DFT results

DFT-r2SCAN run on monoclinic Rh2Pt2Zn (space group C2/m) finished: CIE L* = 88, CIELAB a* (+ red, − green) = 0.00, yellowness (b*) = 2, C* value in CIELAB color space = 2
r2SCAN+rVV10 run on Cs3AcU2Se6 (space group C2/m) finished: electron band mass = 0.42 m_0
DFT-r2SCAN run on rhombohedral Ca4CePu3N8 (space group R-3m) finished: maximum local spin magnetic moment μ_spin within a sphere = 3.67 μ_B
DFT-r2SCAN run on Ca3Zn4 (space group Cmcm) finished: imaginary part of the dielectric constant due to interband transitions at 3 eV = 6.8, imaginary part of the dielectric constant due to interband transitions at 5 eV = 4.4
DFT-HSE06 run on Rb2CaCd2O4 (space group C2/m) finished: calculated band gap = 2.5 eV
DFT-r2SCAN run on orthorhombic V2Pd6Zn (space group Fmmm) finished: mean V Bader volume = 9.8 Å³, mean Pd Bader volume = 16.8 Å³, mean Zn Bader volume = 11.2 Å³
DFT-r2SCAN run on orthorhombic TaIrPd (space group Cmcm) finished: Ta 5d projected DOS at the Fermi level (states/eV per Ta atom) = 0.43, Ir 5d projected DOS at the Fermi level (states/eV per Ir atom) = 0.22, Pd 4d projected DOS at the Fermi level (states/eV per Pd atom) = 0.079
r2SCAN+rVV10 run on C12H16O5 (space group P-1) finished: average volume per atom = 9 Å³ per atom
DFT-r2SCAN run on LaPdAuGe2 (space group P4/nmm) finished: unscreened Drude plasma frequency ħω_p = 4.98 eV, unscreened plasma energy (minimum over polarisation directions) = 3.99 eV, first (lowest) plasmon energy = 12.85 eV, solar absorptance of an opaque sample = 42 %, visible light transmittance of a 10 nm film = 28 %, hyperbolic bandwidth = 0.00 eV
r2SCAN+rVV10 run on rhombohedral scandium(III) sulfide (Sc2S3) (space group R-3m) finished: ab-plane effective electron mass = 0.76 m_0, m_e* along c = 1.2 m_0
GW (G0W0@r2SCAN) run on triclinic cobalt pyroborate (Co2B2O5) (space group P-1) finished: calculated band gap = 4.0 eV
DFT-r2SCAN run on tetragonal ScPdAu (space group I4mm) finished: mean Sc Bader volume = 10.3 Å³, mean Pd Bader volume = 19.9 Å³, mean Au Bader volume = 22.5 Å³
DFT-r2SCAN run on NbRhPdCu (space group I-4m2) finished: electric field gradient V_zz at Nb = -2.00 ×10²¹ V/m², asymmetry parameter η of the Nb EFG tensor = 0.00, size of the Nb NMR quadrupolar coupling C_Q = 15.5 MHz, highest-frequency Nb NQR line = 2.58 MHz, electric field gradient V_zz at Rh = 1.74 ×10²¹ V/m², asymmetry parameter η of the Rh EFG tensor = 0.00
r2SCAN+U run on tetragonal In3CrF6 (space group P4/mnc) finished: total magnetic moment per atom = 0.0 Bohr magnetons per atom
r2SCAN+rVV10 shifted to the HSE06 gap run on trigonal LiHgUCl6 (space group P312) finished: RI at 589 nm (polarization ⊥ c) = 1.59, refractive index along the c axis at 589 nm = 0.96
DFT-r2SCAN run on rhombohedral Pd4InAl3 (space group R3) finished: average volume per atom = 15 Å³ per atom
r2SCAN+rVV10 run on trigonal LiUI6 (space group P-31m) finished: minimum U–I interatomic distance = 2.92 angstrom, minimum Li–I interatomic distance = 2.95 angstrom
r2SCAN+rVV10 run on monoclinic LiUCl6 (space group C2) finished: mean Bader charge on lithium atoms = 0.92 e, mean Bader charge on uranium atoms = 2.51 e, mean Bader charge on chlorine atoms = -0.57 e
r2SCAN+rVV10 run on triclinic KRhH2F8 (space group P-1) finished: F 2p PDOS per atom integrated over occupied states = 5.5, occupied F 2p band centre relative to the VBM = -3.41 eV
DFT-r2SCAN run on Sc4MnRu5 (space group P4/mmm) finished: ΔH_f = -0.5 eV/atom
r2SCAN shifted to the HSE06 gap run on orthorhombic Sr2SnS3F2 (space group Pnma) finished: direct absorption edge (α = 1 μm⁻¹) = 3.24 eV, calculated absorption onset relative to the band gap = 0.04 eV, direct absorption edge (α = 10 μm⁻¹) = 4.18 eV, coefficient of direct absorption for 589 nm light = 0.00 per μm, photovoltaic efficiency limit of a 0.5 μm film from direct optical transitions = 2.5 %
DFT-r2SCAN run on orthorhombic Au8Zn (space group Immm) finished: Au 5d projected DOS at the Fermi level (states/eV per Au atom) = 0.093, Zn 3d projected DOS at the Fermi level (states/eV per Zn atom) = 0.004
DFT-r2SCAN run on monoclinic Ba8PtIn2 (space group C2/m) finished: ΔH_f = -0.4 eV/atom
r2SCAN+U+rVV10 run on Pb3VBr8 (space group R-3m) finished: ab-plane effective electron mass = 0.51 m_0, m_e* along c = 23 m_0